Crystal	Space group	System	Theory	Remark	Result
Mg$_2$SiTe$_4$	I$\bar{4}$2m	-	HISS	-	calculated maximum bandgap in the neighbourhood of the Fermi energy 2.600 eV; calculated E$_{LUMO}$ − E$_{HOMO}$ 2.600 eV
ScRhCoIn	F$\bar{4}$3m	(110) facet, slab thickness = 6.6 Å	r2SCAN	doubtful	average DOS within approximately ±0.2 eV of the Fermi level 0.649 states/eV per atom